Computed values

When the homogeneous gas-phase protolytic reaction between ZrCl3I and HI producing ZrCl2I2 and HCl is calculated with CCSD(T)//ωB97X-D3(BJ) (remark: the same calculation in ωB97M-V missed its lab check on transition metals' reaction enthalpies), the heat of reaction ΔH at 298 K is 8.2 kJ/mol. We ran PW6B95-D3(BJ)//ωB97X-D3(BJ) on the gas-phase reaction Rh(Me-amd)(CO) + SiH2Cl2 → RhH(Me-amd)(SiHCl2)(CO) (Me-amd: N,N'-dimethylacetamidinate) (remark: the same calculation in ωB97M-V missed its lab check on transition metals' reaction enthalpies) and found that its heat of reaction ΔH at 298 K is -175.8 kJ/mol. When the gas-phase protolysis Sn(N(CH3)2)4 + HCOOH → Sn(N(CH3)2)3(HCOO) + HN(CH3)2 is calculated with PBE0-D3(BJ)//ωB97X-D3(BJ), the heat of reaction ΔH at 298 K is -60.1 kJ/mol. We ran r2SCAN-D4//ωB97X-D3(BJ) on the homogeneous gas-phase protolytic reaction between Pt(CH2CHCH2)2 and CH3SH producing Pt(CH2CHCH2)(CH3S) and CH3CHCH2 (remark: the same calculation in ωB97M-V missed its lab check on transition metals' reaction enthalpies) and found that its heat of reaction ΔH at 298 K is -18.2 kJ/mol. When the gas-phase ligand exchange Sc(Me-amd)3 + AlH3 → ScH(Me-amd)2 + AlH2(Me-amd) (Me-amd: N,N'-dimethylacetamidinate) is calculated with PW6B95-D3(BJ)//ωB97X-D3(BJ) (remark: not checked against measurements), the heat of reaction ΔH at 298 K is -12.7 kJ/mol. We ran r2SCAN-D4//ωB97X-D3(BJ) on the homogeneous gas-phase protolytic reaction between WF4I2 and HI producing WF3I3 and HF (remark: the same calculation in ωB97M-V missed its lab check on transition metals' reaction enthalpies) and found that its heat of reaction ΔH at 298 K is 56.7 kJ/mol. We ran PW6B95-D3(BJ)//ωB97X-D3(BJ) on gas-phase ligand exchange between Ni(TMEDA)Cl2 and SiH(CH3)3 to give NiH(TMEDA)Cl and SiCl(CH3)3 (tmeda: tetramethylethylenediamine) (remark: not checked against measurements; a ground state's spin is unsure) and found that its heat of reaction ΔH at 298 K is 57.9 kJ/mol. When the homogeneous gas-phase protolytic reaction between Ti(CH3)Cl3 and HI producing TiCl3I and CH4 is calculated with PBE0-D3(BJ)//ωB97X-D3(BJ) (remark: the same calculation in ωB97M-V missed its lab check on transition metals' reaction enthalpies), the heat of reaction ΔH at 298 K is -149.2 kJ/mol. When the gas-phase ligand exchange MoCp2Cl2 + AlH3 → MoHCpCl2 + AlH2Cp is calculated with PBE0-D3(BJ)//ωB97X-D3(BJ) (remark: not checked against measurements), the heat of reaction ΔH at 298 K is 27.6 kJ/mol. We ran CCSD(T)//ωB97X-D3(BJ) on the gas-phase insertion pathway from WOF4 + SiF2 to WO(SiF3)F3 (remark: the same calculation in ωB97M-V missed its lab check on transition metals' reaction enthalpies) and found that its heat of reaction ΔH at 298 K is -145.9 kJ/mol. We ran PW6B95-D3(BJ)//ωB97X-D3(BJ) on the gas-phase ligand exchange NbCp(CO)4 + AlCl3 → NbCl(CO)4 + AlCpCl2 (remark: not checked against measurements) and found that its heat of reaction ΔH at 298 K is 150.6 kJ/mol. We ran ωB97M-V//ωB97X-D3(BJ) on the bimolecular gas-phase exchange NbH3Cl2 + AlH3 → NbH4Cl + AlH2Cl (remark: not checked against measurements) and found that its heat of reaction ΔH at 298 K is 44.1 kJ/mol, its ΔrG(100 °C, 1 bar) is 35.7 kJ/mol, its ΔrG(200 °C, 1 bar) is 33.2 kJ/mol, its ΔrG(300 °C, 1 bar) is 30.6 kJ/mol and its ΔrG(400 °C, 1 bar) is 28.0 kJ/mol. We ran r2SCAN-D4//ωB97X-D3(BJ) on the bimolecular gas-phase exchange Ga(CH3)F2 + Al(CH3)3 → Ga(CH3)2F + Al(CH3)2F (remark: not checked against measurements) and found that its heat of reaction ΔH at 298 K is -97.7 kJ/mol. We ran r2SCAN-D4//ωB97X-D3(BJ) on the gas-phase protolysis Ru(Me-amd)2(CO)2 + HCOOH → Ru(Me-amd)(HCOO)(CO)2 + HMe-amd (HMe-amd: N,N'-dimethylacetamidine, Me-amd: N,N'-dimethylacetamidinate) (remark: the same calculation in ωB97M-V missed its lab check on transition metals' reaction enthalpies) and found that its heat of reaction ΔH at 298 K is 0.7 kJ/mol. When the homogeneous gas-phase protolytic reaction between W(CH3)6 and HCl producing W(CH3)5Cl and CH4 is calculated with r2SCAN-D4//ωB97X-D3(BJ) (remark: the same calculation in ωB97M-V missed its lab check on transition metals' reaction enthalpies), the heat of reaction ΔH at 298 K is -161.4 kJ/mol. We ran PBE0-D3(BJ)//ωB97X-D3(BJ) on the gas-phase reaction Hf(CH3O)(MeCp)2(CH3) + cyclo[OSiH2OSiH2OSiH2] → Hf(OSiH2OSiH2OSiH2OCH3)(MeCp)2(CH3) (second reactant: a molecular model of a siloxane ring of three Si; surface modeled: silica) (remark: not checked against measurements) and found that its heat of reaction ΔH at 298 K is -59.8 kJ/mol.